Computed values

| Formula | Case | Theory | Remark | ε⊥(0) relative to c at fixed strain | εzz (static, z ∥ c) at constant strain |
|---|---|---|---|---|---|
| wurtzite-type GaN with Sc substituting 33.3% of the cations in c-axis-oriented columns | fully relaxed Ga32Sc16N48 supercell | HSE06 hybrid DFT | not checked against measurements | 10.33 | 12.28 |
| wurtzite AlN with 8.33% Ca on the cation sublattice and 8.33% O on the anion sublattice | fully relaxed, single Al44Ca4N44O4 SQS | DFT-LDA | - | 8.28 | 10.18 |
| Mg-Ta co-doped wurtzite GaN with 25% Mg and 12.5% Ta on the cation sites | fully relaxed, single Ga30Mg12Ta6N48 SQS | r2SCAN+rVV10 | not checked against measurements | 10.27 | 11.93 |
| wurtzite GaN with 2.08% Zn on the cation sublattice and 2.08% O on the anion sublattice | fully relaxed, single Ga47ZnN47O SQS | r2SCAN meta-GGA | not checked against measurements | 9.65 | 10.67 |
| wurtzite AlN with Mg on 16.7% of the cation sites and Ta on 8.33% of the cation sites | (0001) film at -1% biaxial strain, one quasi-random Al36Mg8Ta4N48 cell | r2SCAN+rVV10 | not checked against measurements | 8.34 | 10.04 |
| wurtzite GaN with Mg on 16.7% of the cation sites and Si on 16.7% of the cation sites | (0001) film at -2% biaxial strain, one quasi-random Ga32Mg8Si8N48 cell | r2SCAN+rVV10 | not checked against measurements | 8.95 | 10.24 |
| Sr-Hf co-doped wurtzite GaN with 12.5% Sr and 12.5% Hf on the cation sites | fully relaxed, single Ga36Sr6Hf6N48 SQS | DFT-LDA | not checked against measurements | 11.82 | 13.26 |
| wurtzite AlN doped with 33.3% Sc on the cation sites | (0001) film, +3% epitaxial strain, one Al32Sc16N48 SQS supercell | DFT-LDA | not checked against measurements | 10.22 | 18.62 |
| Mg-Zr co-doped wurtzite AlN with 16.7% Mg and 16.7% Zr on the cation sites | (0001) film, +2% epitaxial strain, one Al32Mg8Zr8N48 SQS supercell | r2SCAN+rVV10 | not checked against measurements | 9.72 | 14.28 |
| La-substituted wurtzite Zn0.67Mg0.33O (cation-site fraction 12.5%) with compensating cation vacancies (cation-site fraction 6.25%) | fully relaxed, single Zn23Mg16La6O48 SQS | r2SCAN meta-GGA | not checked against measurements | 10.17 | 12.54 |
| wurtzite GaN doped with 16.7% In on the cation sites | (0001) film, -3% epitaxial strain, one Ga40In8N48 SQS supercell | r2SCAN+rVV10 | not checked against measurements | 9.39 | 10.80 |
| Ca-Si co-doped wurtzite AlN with 16.7% Ca and 16.7% Si on the cation sites | (0001) film, +1% epitaxial strain, one Al32Ca8Si8N48 SQS supercell | DFT (PBEsol) | not checked against measurements | 9.95 | 11.50 |
| wurtzite Al0.67Sc0.33N doped with 16.7% La on the cation sites | (0001) film, +1% epitaxial strain, one Al24Sc16La8N48 SQS supercell | r2SCAN meta-GGA | not checked against measurements | 13.48 | 17.33 |
| Zn-W co-doped wurtzite AlN with 6.25% Zn and 2.08% W on the cation sites | fully relaxed, single Al44Zn3WN48 SQS | DFT (PBEsol) | - | 8.80 | 10.88 |
| wurtzite AlN alloyed with Y at 25% of cation sites, where Y-containing and Y-free basal cation planes alternate | fully relaxed Al36Y12N48 supercell | DFT-LDA | - | 10.53 | 11.01 |
| wurtzite GaN doped with 8.33% Gd on the cation sites | (0001) film, -3% epitaxial strain, one Ga44Gd4N48 SQS supercell | DFT-LDA | not checked against measurements | 9.86 | 11.23 |
| wurtzite AlN with 2.08% Ca on the cation sublattice and 2.08% O on the anion sublattice | fully relaxed, single Al47CaN47O SQS | DFT-LDA | - | 8.12 | 9.72 |
| La-doped wurtzite AlN with La on 16.7% of cation sites, filling adjacent (0001) planes one after another | fully relaxed Al40La8N48 supercell | r2SCAN meta-GGA | - | 12.14 | 12.69 |
| wurtzite Al0.83Sc0.17N with Ga on 33.3% of the cation sites | stress-free, one quasi-random Al24Ga16Sc8N48 cell | r2SCAN meta-GGA | - | 9.27 | 11.14 |
| wurtzite GaN with La on 16.7% of the cation sites | (0001) film at -3% biaxial strain, one quasi-random Ga40La8N48 cell | DFT-LDA | not checked against measurements | 12.68 | 14.45 |
| wurtzite AlN with Zn on 16.7% of the cation sites and Zr on 16.7% of the cation sites | (0001) film at +1% biaxial strain, one quasi-random Al32Zn8Zr8N48 cell | r2SCAN meta-GGA | not checked against measurements | 10.26 | 14.44 |
| Zn-Hf co-doped wurtzite GaN with 4.17% Zn and 4.17% Hf on the cation sites | fully relaxed, single Ga44Zn2Hf2N48 SQS | DFT-LDA | not checked against measurements | 9.99 | 11.21 |
| wurtzite AlN doped with 33.3% Lu on the cation sites | fully relaxed, single Al32Lu16N48 SQS | DFT (PBEsol) | - | 9.82 | 12.89 |
| Ca-Hf co-doped wurtzite AlN with 16.7% Ca and 16.7% Hf on the cation sites | (0001) film, -1% epitaxial strain, one Al32Ca8Hf8N48 SQS supercell | DFT-LDA | not checked against measurements | 10.02 | 12.43 |